transition-state theory on HSE06-D3(BJ)//r2SCAN+rVV10 gives the reaction [C4H10O3Si]H* + Ru(EtCp)2 → [C4H10O3Si]Ru(EtCp)* + EtCpH (Ru(EtCp)2 = bis(ethylcyclopentadienyl)ruthenium) at a full inhibitor layer of butyltrihydroxysilane (bound by Si(nBu)(OH)3 → SiC4H11O3* + H*; 2.8 per nm²) on methylated amorphous SiO2 with 2.8 × 10¹⁴ Si-CH3/cm² and 1.4 × 10¹⁴ OH/cm² (SiOCH model) (at a gas pressure of 10 Pa, in a 1.45 nm² simulation cell) (remark: not checked against measurements; one patch of a glass that a learned potential made; the slab may have a lower form; with estimated vibrations) a log10 of the net rate per site in s⁻¹ at 150 °C, for this reaction in the absence of competing ones of -23.1, a log10 of the net rate per site in s⁻¹ at 250 °C, for this reaction in the absence of competing ones of -18.8 and a log10 of the net rate per site in s⁻¹ at 350 °C, for this reaction in the absence of competing ones of -15.9.